crystal & symmetry & system & functional & second-order elastic constant C$_{44}$ [GPa] & ν$_{VRH}$ & longitudinal wave velocity of the polycrystalline aggregate [km/s] & polycrystalline shear wave velocity [km/s] & Θ$_{D}$ (elastic) [K] \\
\hline
Ti2Zn & I4/mmm & on the lattice of Hf2Zn & PET-MAD-S 1.6 (machine-learned potential) & 64.57 & 0.246 & 4.698 & 2.725 & 335.0 \\